Simulation summary

| Crystal | Symmetry | System | Method | Remark | Principal component of A(¹⁷O) with the smallest absolute value [MHz] | ¹⁷O A-tensor eigenvalue of intermediate magnitude [MHz] | ¹⁷O A-tensor eigenvalue of largest magnitude [MHz] | Core-polarisation term of the isotropic ¹⁷O HFCC [MHz] |
|---|---|---|---|---|---|---|---|---|
| monoclinic ZrO₂ | P2₁/c, No. 14 | ruthenium at the zirconium position (RuZr), charge +2, spin 1, about C1 symmetry, nucleus: O with 1 Ru at 2.01 Å and 3 Zr at 2.21 to 2.34 Å, 2.01 Å from the atom with the most spin | HSE | the ground state is unsure | -3.31 | 6.63 | -11.8 | 2.63 |
| monoclinic HfO2 | P21/c | W on Hf's site next to interstitial O, charge -1, spin 1/2, about C1 symmetry, nucleus: O with 3 Hf at 2.17 to 2.27 Å and 1 W at 2.25 Å, 2.25 Å from the atom with the most spin | HSE | - | 0.47 | 2.20 | -7.26 | 0.83 |